With r2SCAN+rVV10, we obtain for AgCuZnGeO4 (110) (I-4, tetragonal) an ionization energy of 5.26 eV. Calculations on Mg3NiO4 (Cmcm) with r2SCAN+U yield a net moment of 0.00 μB/atom. Calculations on the (10-12) surface of Li2Rh3Sn (P-3m1) with r2SCAN+rVV10 yield a surface energy of 1.84 J/m2. Calculations on Bi2MgTe4 (C2/m, monoclinic) with HSE06 with spin-orbit coupling yield a theoretical band gap of 0.85 eV. With HSEsol, we obtain for Ag2PbMgSe4 (I-4, tetragonal) a theoretical least direct gap of 0.53 eV and a density of 5.80 g/cm³. With r2SCAN, we obtain for Mg9Ge2S8 (R3m, rhombohedral) a bulk modulus of 59 GPa. Calculations on PtGa5Al3O14 (P1, triclinic) with r2SCAN yield a bulk modulus of 231 GPa. With HSE06, we obtain for uzonite (tetraarsenic pentasulfide) a theoretical band gap of 2.52 eV.